Computed values

At the r²SCAN ΔSCF on r²SCAN+rVV10 geometries level, a surface Ga atom (bonded to H and 3 O; 0.1 Å above the adsorbate-free surface's top heavy atom) beside reacted H2 (split into H (on Ga) and H (on O)) on bare β-Ga2O3 (010) surface (coverage 0.73 per nm²) (remark: its lab check passed, but had no case like this; the surface is metastable, as it has a lower form; other products may be lower) shows a Ga 2p3/2 relative binding energy (substrate line set to zero) of -0.76 eV, a Ga 2p3/2 initial-state shift vs. the substrate line of -0.64 eV and a final-state relaxation term in BE(Ga 2p3/2) − BE(substrate Ga 2p3/2) of -0.12 eV.